Pt₆PdFe₅ [Immm]; DFT-PBEsol; formation enthalpy: -0.19 eV per atom
SnScCuSe₄ [Imma]; PET-OMat-S (machine-learned potential); formation enthalpy: -0.78 eV per atom
GeSe [Pmma]; mBEEF (remark: doubtful: it includes the strain energy of another functional's geometry); formation enthalpy: -0.20 eV per atom; vs experimental value: GeSe (Pnma): formation enthalpy = -50.3 kJ/mol (298.15 K)
IrOBr [Pmmn]; DFT-PBEsol (remark: doubtful: it includes the strain energy of another functional's geometry); formation enthalpy: -0.29 eV per atom
kesterite ZnCu₂GeSe₄; DFT-PBEsol; formation enthalpy: -0.34 eV per atom
Os₂Lu₂O₇ pyrochlore; MACE-MPA-0 (machine-learned potential); formation enthalpy: -2.29 eV per atom
Ni₄PtFe₃ [Pmmm]; DFT-PBEsol; formation enthalpy: -0.05 eV per atom
Au2SnSb [Imma]; DFT-r2SCAN; formation enthalpy: -0.06 eV per atom